Computed values

Calculations on Ru in place of an interfacial Al atom in the Al₃Sc(111)/Ti(0001) coincidence cell (Al site, d = 3.6 Å from interface, 0.87 nm²/solute atom, surface cells 1:4, twist θ = 0°, ε(Ti) = -1.6% and -1.6%) with r2SCAN (remark: not checked against measurements; an idealized interface, with no sites tried inside the Ti) yield an E_seg relative to a substitutional site in bulk Al₃Sc (negative if bound) of 0.20 eV.
Calculations on the SiF₃-Ge(GeH₃)₃ + HO₂⁻ reaction in aqueous solution (Si–Ge bond oxidation, SiGe cluster model) (3 extra explicit H2O, [etchant] = 1 M, multistep oxidation pathway) with B3LYP-D4/C-PCM (remark: this method missed its lab check; another path, with a much lower barrier, may be taken instead; ωB97M-V's barriers for Ge and SiGe are far above those from measured etch rates) yield a Gibbs free energy at 25 °C of the upper point relative to the lower point (points taken from the ωB97M-V barrier) of 17.6 kJ mol⁻¹.
With PBEsol on HSE06 geometries, we obtain for a Ga_Al-C_N pair in wurtzite aluminium nitride (charge 0, spin 1/2, about C1 symmetry, nucleus: Al with 3 N at 1.87 to 1.92 Å and 1 C at 1.95 Å, 1.95 Å from the atom with the most spin) a ²⁷Al quadrupolar coupling constant of 4.37 MHz and a N↑ − N↓ in the atom's Voronoi cell of 0.025 electrons.
With HSE06 on r2SCAN geometries, we obtain for an O atom (neighbours Zn at 1.86 Å (which has 4 O), Zn at 1.93 Å (4 O), In at 2.08 Å (4 O); 2.63 Å from the defect) at an O vacancy holding one H (charge -1; as H on metal; the missing O was bonded to 1 In, 1 Ga and 1 Zn; nearest metals Ga at 1.6 Å, Zn at 1.7 Å, In at 2.5 Å, Zn at 3.2 Å and Ga at 3.2 Å) in In-Ga-Zn oxide (amorphous, 1:2:1 metal atomic ratio) (remark: such values missed their lab check; a learned potential made the glass; metals trap two of the electrons, and in HSE06 such forms are almost never as stable as charge +1) a nuclear quadrupole coupling constant C_Q of ¹⁷O of 4.53 MHz and a η (EFG) of 0.29.
With LAK on r2SCAN geometries, we obtain for an O atom (bonded to 2 In and 2 Zn; 3.30 Å from the defect) at interstitial H (charge -1; as a hydroxyl; nearest metals Zn at 2.3 Å, In at 2.6 Å, Ga at 2.8 Å, In at 2.9 Å and Zn at 3.0 Å) in In-Ga-Zn oxide (amorphous, 5:1:3 metal atomic ratio) (remark: such values missed their lab check; a learned potential made the glass; it may ionize in a larger cell; metals trap two of the electrons, and in HSE06 such forms are almost never as stable as charge +1) a nuclear quadrupole coupling constant C_Q of ¹⁷O of -2.02 MHz.
With HSE06 at r2SCAN's lattice, we obtain for the Al_Zr defect in ordered Hf₀.₅Zr₀.₅O₂ (Pc, #7) (polar orthorhombic phase, Hf and Zr in alternate (001) planes, charge -1, C1 symmetry, atom: the defect's Al, with 6 O as neighbours) an Einstein wavenumber ν̃_E in the stiffest direction with the remaining atoms held fixed (supercell of 96 sites, one k-point) of 369 cm-1.
Calculations on vacant Ga site near the interface of pseudomorphic Al₀.₅Ga₀.₅N on GaN(0001) (6.0-Å depth in Al₀.₅Ga₀.₅N relative to interface 2, where Al₀.₅Ga₀.₅N meets the (000-1) N-face of GaN, 4 bonds to N) with HISS (remark: one site in one model; the defect moves or rebonds away from this site; not converged with the cell's size; the same calculation in HSE06 missed its lab check) yield an effective correlation energy U (negative for negative-U behavior), charge state +3 of 0.89 eV.
Calculations on the etch step (*NH)2(*O)Si(OH) + HCl(g) → (*NH)2(*O)SiCl + H2O(g) (HCl replacing OH) on amorphous Si₂N₂O with NH₂, OH and NH surface densities of 1.7, 3.4 and 3.4 nm⁻², respectively (1.18 nm² slab cell, reaction at the Si with starting bonds of 1.62 and 1.66 Å to O and 1.70 and 1.73 Å to N, of which the 1.62 Å one is cleaved) with r2SCAN+rVV10 (remark: this method missed its lab check on barriers; a proton is already shared or passed in the adsorbed state; its edge-sharing tetrahedra may be unusually reactive; one patch of a glass that a learned potential made; one site of one small amorphous model; the surface is metastable, as it has a lower form) yield a barrier height ΔE‡ above the adsorbed pre-reaction complex of 1.69 eV.
Calculations on the Liᵢ defect in B₄C (tetraboron carbide) (Cm, #8) with r2SCAN with HSE06 band edges (remark: the carriers may be the host's own; a lower state may be missing; a further charge may be stable) yield an only stable charge state q of 1 e.
Calculations on the ligand transfer F* + SiHCl(CH3)2 → Cl* + SiHF(CH3)2, which hands Cl to a top Cd atom (originally bonded to 7 F) on (111) CdF₂ surface (lateral cell area of 1.50 nm²) with r2SCAN+rVV10 (remark: not checked against measurements) yield an adsorption energy E_ads prior to reaction, with negative values for exothermic adsorption of -0.57 eV, a reaction energy from the separated reactants to the separated products of -1.16 eV, an E(adsorbed products) − E(separated reactants) of -1.63 eV and an E_des of the gaseous product of 0.47 eV.
Calculations on a C atom (in C5H16NSi2; bonded to 3 H and Si; one of 5 alike) of reacted SiMe3(NHSiMe3) (split into C5H16NSi2 (on Ru) and CH3 (on Ru)) on clean (110)-oriented RuAl surface (adsorbed at an areal density of 1.00/nm²) with RPBE ΔSCF on r2SCAN+rVV10 geometries (remark: not checked against measurements; other products may be lower) yield a core-level C 1s binding-energy shift (relative to C bonded to 3 H and Si in gaseous SiMe3(NHSiMe3), after adding the adsorbate-free surface's work function) of -0.82 eV.
Calculations on an O atom (bonded to 3 In; 2.69 Å from the defect) at an O vacancy holding two H (charge 0; as two H on metals; the missing O was bonded to 3 In; nearest metals In at 1.8 Å, In at 2.3 Å, In at 2.4 Å, In at 3.1 Å and In at 3.3 Å) in amorphous In-Zn oxide (In:Zn = 5:1) with r2SCAN (remark: not checked against measurements; a learned potential made the glass; with the core hole its sign may differ) yield an initial-state O 1s core-level shift (CLS) from the mean O binding energy in the defect-free film of -0.31 eV and an initial-state oxygen 1s core-electron binding energy minus that of the same atom without the defect of 0.02 eV.
Calculations on the reaction Si-O + CH3OH → Si-OCH3 + H-O of one molecule with one Si-O bond in vitreous HfSiO₄ (initial state with the molecule next to a single representative bond, d(Si–O) = 1.63 Å, ∠Si–O–Hf = 137°, attacked Si bonded to 4 O, leaving O to 1 Si + 1 Hf) with r2SCAN+rVV10 (remark: a learned potential made the glass; other bonds change too) yield an attacked-Si Bader charge of 3.24 e, a Bader charge on the leaving O atom of -1.51 e, a Bader charge on the O atom of the molecule of -1.23 e and a transferred-H Bader charge of 0.66 e.
Calculations on an ordered monolayer of the phosphonic acid C6H7O3P (R-PO(OH)2 → RPO3* + H2, R = phenyl) on bare Pt(111) surface (coverage 4.28 molecules nm⁻², 2 per surface cell) with optB88-vdW on rev-vdW-DF2 geometries (remark: not checked against measurements) yield a monolayer formation energy per molecule from the uncoated substrate and the vapor (negative values favorable) of -0.39 eV.
Calculations on C on O's site in cubic SrTiO3 (Pm-3m) (with the pure elements as reservoirs) with r2SCAN with HSE06 band edges (remark: an unsure finite-size correction; not checked against measurements) yield a defect formation energy E^f for a mid-gap Fermi level of 2.58 eV and a preferred defect charge q with the electron chemical potential at mid-gap of 6 e.
Calculations on HCOOH* → COOH* + H* on Rh(111) at an hfac precoverage of 1.3 nm⁻² (1.57 nm² cell, hfac: hexafluoroacetylacetonate) with r2SCAN+rVV10//rev-vdW-DF2 (remark: the same calculation in rev-vdW-DF2 missed its lab check on clean surfaces' barriers; any barrier to entering the layer is left out; the slab's lower magnetic state isn't used) yield a saddle-point energy with respect to the gaseous reactant of -0.67 eV.
Calculations on the reaction Ru(cymene)(tmm)* → Ru(cymene)* + tmm* on Ru(0001) precovered with 7.5 O per nm² (1.59 nm² cell, cymene: p-cymene, tmm: trimethylenemethane) with r2SCAN+rVV10//rev-vdW-DF2 (remark: the same calculation in rev-vdW-DF2 missed its lab check on clean surfaces' barriers; any barrier to entering the layer is left out; only an estimate, as no saddle converged) yield a saddle-point energy with respect to the gaseous reactant of -1.68 eV.
Calculations on fluorine substituting for oxygen in amorphous indium zinc oxide with In:Zn = 1:1 (threefold O site in the pristine host, with Zn at 1.95 Å and In at 2.05 and 2.11 Å) with HSE06 (relaxed in HSE06) (remark: a learned potential made the glass; not checked against measurements; one site in one model; includes a lasting rearrangement of the glass) yield a Fermi level, counted upwards from the conduction band minimum, at which the ion takes two electrons and parts into a neutral O vacancy and a distant ion (charge +1) of 0.76 eV.
With HSE06, we obtain for Cu on In's site near the interface of amorphous HfO2 on amorphous In3GaZn2O8 (0.6 Å into the amorphous In3GaZn2O8 from interface 2, at a site bonded to 6 O) (remark: one site in one model) a spin-only total magnetic moment of the supercell, charge state +1 of 1 μB, a shortest bond distance from the Cu atom, to a neighbouring O, charge state +1 of 1.869 Å, an IAO charge of the Cu atom, charge state +1 of 1.30 e and a largest Hirshfeld-projected spin on any one atom, an Cu atom, charge state +1 of 0.71 μB.
With PBEsol, we obtain for S diffusion along the Σ7 (321)[-111] symmetric tilt grain boundary in fcc Ir (remark: the same calculation in r2SCAN missed its lab check) a segregation energy referenced to the solute's lowest-energy site in bulk Ir (negative values favor segregation) of -2.03 eV.
Calculations on N replacing O, plus added H, near the interface of an amorphous HfO₂ layer on amorphous InGaZn₄O₇ (2.7 Å from interface 1 on the amorphous InGaZn₄O₇ side) with HISS (remark: one site in one model; shallow levels aren't counted; the passivant doesn't stay bonded at the defect; includes a wider rearrangement of the stack; a more oxidized form may be more stable; its depth differs with its charge) yield an equilibrium trap charge state with EF at Ev of a-InGaZn₄O₇ of 6 e.
With binary-encounter-Bethe (BEB) theory on G0W0 levels//ωB97X-D3(BJ), we obtain for gaseous MoCl2Br2 (name: dibromodichloromolybdenum) (remark: not checked against measurements) an electron-impact ionisation rate coefficient for Maxwellian electrons at kT = 2 eV of 5.5e-16 m³/s, an electron-impact ionisation rate coefficient for Maxwellian electrons at kT = 3 eV of 4.7e-15 m³/s, an electron-impact ionisation rate coefficient for Maxwellian electrons at kT = 5 eV of 3.1e-14 m³/s and an electron-impact ionisation rate coefficient for Maxwellian electrons at kT = 10 eV of 1.5e-13 m³/s.
Calculations on the etch step (*O)2GeF2 + HF(g) + H2O(g) → (*O)GeF3 + *OH + H2O(g) (HF breaking the Ge-O back bond, with H2O as the proton's relay; once the site has reacted with 1 HF; Ge in place of the reacting Si atom) on SiO₂(101) surface in the α-cristobalite phase with a silanol number of 4.9 OH/nm² (single silanols) (periodic slab with a lateral area of 1.63 nm²) with transition-state theory on RPBE//r2SCAN+rVV10 (remark: r2SCAN+rVV10 missed its lab check on barriers; the saddle may be that of another motion; this method's largest rise lies between other states) yield a log10 of the rate constant in s⁻¹ for reaction from the adsorbed state at 25 °C of -4.6, a log10 of the rate constant in s⁻¹ for reaction from the adsorbed state at 250 °C of 2.9 and a log10 of the rate constant in s⁻¹ for reaction from the adsorbed state at 600 °C of 6.9.
Calculations on a 4-atom Mn cluster on TiN(111), with a full layer of F in the places of the next N (unreacted with the surface) with PBEsol (remark: the same calculation in r2SCAN+rVV10 missed its lab check; rests on an intact structure that is metastable against reacting with the surface; an idealized termination) yield an energy of the heaped or upright form relative to the flat-lying form of -0.67 eV.
Calculations on CdTe (F-43m) with I replacing 3.12% of the Te atoms (4.5×10²⁰ cm⁻³) (periodic impurity array (q = 0), undoped r2SCAN+rVV10 latt. params., w/o SOC) with LAK on r2SCAN geometries (remark: the same calculation in HSE06 missed its lab check; the sampled k-points may miss some valleys) yield an absorption-edge upshift ΔE (undoped host + jellium, same electron concentration n) of 1.075 eV, an optical effective mass for the same electron doping modelled by a uniform neutralising background instead of dopants of 0.356 m_0 and an unscreened plasma frequency of the undoped host with the same number of electrons in a jellium background of 1.32 eV.
Calculations on wurtzite GaN co-doped with Ca (25% of cation sites) and Ge (25% of cation sites) (no applied stress, one quasirandom Ga₂₄Ca₁₂Ge₁₂N₄₈ supercell, lowest-energy route found for polarity inversion of 48 f.u., path unconstrained) with HSE06 on r2SCAN+rVV10 geometries yield a computed Eg (at the transition state) of 1.9 eV.
Calculations on a vacancy of W in 2H-WSe2 (P63/mmc) (net spin 2 μB at charge 0 and 3 μB at charge -1, in a metastable form at charge 0) with HSE06 + one-dimensional multiphonon theory (remark: the spin is unsure; the carrier changes its orbital on the way; from an extrapolated curve; other routes probably dominate; such values missed their lab check badly, and real capture can be far faster) yield a hole trapping cross-section at 300 K, direct multiphonon mechanism, trap charge -1 before capture of 1.9e-20 cm², a hole trapping cross-section at 150 K, direct multiphonon mechanism, trap charge -1 before capture of 1.5e-23 cm², a hole trapping cross-section at 450 K, direct multiphonon mechanism, trap charge -1 before capture of 1e-18 cm², a direct multiphonon hole capture coefficient at 300 K for the defect in charge state -1 of 2.5e-13 cm³/s and an Ea(σp) near 300 K, q = -1 before capture of 0.27 eV.
With optB88-vdW on rev-vdW-DF2 geometries, we obtain for an ordered monolayer of the carboxylic acid C12H22O2 (R-COOH → RCOO* + ½ H2, R = undec-10-enyl) on bare Ag(111) surface (coverage 5.56 molecules nm⁻², 2 per surface cell) (remark: this kind of calculation missed its lab check; such changes were mostly too negative; noisy by about 0.05 eV) a work-function modification Δϕ due to the coating of 0.08 eV.
Calculations on the gas-phase dissociative electron attachment e⁻ + MoCp(OH)2 → MoCp(OH) + OH⁻ with CCSD(T)//ωB97X-D3(BJ) (remark: not checked against measurements; a ground state's spin is unsure) yield a thermodynamic threshold (T = 0 K) of 1.97 eV.
Calculations on gaseous Cu(OH)(iPr-amd) (name: (N,N'-diisopropylacetamidinato)(hydroxo)copper) with G0W0@ωB97X-D3(BJ)//ωB97X-D3(BJ) (remark: not checked against measurements) yield a binding energy of occupied level 13 counted down from the HOMO, degenerate levels counted once of 11.9 eV, a binding energy of occupied level 14 counted down from the HOMO, degenerate levels counted once of 12.0 eV, a binding energy of occupied level 15 counted down from the HOMO, degenerate levels counted once of 12.2 eV, a binding energy of occupied level 16 counted down from the HOMO, degenerate levels counted once of 12.2 eV, a binding energy of occupied level 17 counted down from the HOMO, degenerate levels counted once of 12.3 eV and a binding energy of occupied level 18 counted down from the HOMO, degenerate levels counted once of 12.3 eV.
With rev-vdW-DF2//r2SCAN+rVV10, we obtain for the reaction O-H* + ZnCl2 → O-ZnCl* + HCl (first ligand exchange) on OH-terminated β-Ga₂O₃(010) with 5.8 terminal OH/nm² plus 5.8 bridging OH/nm² (1.37 nm² slab cell) (remark: r2SCAN+rVV10 missed its lab check on barriers; a higher saddle may lie on the way; a lower path may exist; the saddle covers only a later part of the step; the saddle covers only part of the step) a reverse reaction barrier relative to the adsorbed product state of 0.68 eV.
With r2SCAN, we obtain for an In atom (with a share of the trapped electrons; neighbours O at 2.20, 2.21, 2.23 and 2.34 Å; nearest metal Ga at 2.82 Å; 4.95 Å from the defect) at an O vacancy holding one H (charge -1; as H on metal; the missing O was bonded to 2 In, 1 Ga and 1 Zn; nearest metals Zn at 2.0 Å, In at 2.2 Å, In at 2.3 Å, Ga at 2.5 Å and Ga at 3.3 Å) in In-Ga-Zn oxide (amorphous, 4:1:1 metal atomic ratio) (remark: such values missed their lab check, which had only other elements; a learned potential made the glass; it may ionize in a larger cell; metals trap two of the electrons, and in HSE06 such forms are almost never as stable as charge +1) a ¹¹⁵In NMR quadrupolar coupling parameter C_Q of 175 MHz and a η (EFG) of 0.65.